Calculated properties

PBEsol on HSE06 geometries gives chlorine substituting for arsenic (Cl_As) in GaAs (charge +1, spin 1/2, about C3v symmetry, nucleus: As with 4 Ga at 2.44 to 2.46 Å, 2.46 Å from the atom with the most spin, mean of 3 alike) (remark: this charge is never the stable one; the isotropic part lacks core polarization; in a test radical the isotropic part was over 25% off the all-electron value) an A_iso(⁷⁵As) of 87.4 MHz and a ⁷⁵As anisotropic hyperfine constant b (A∥ = a + 2b) of 11.4 MHz.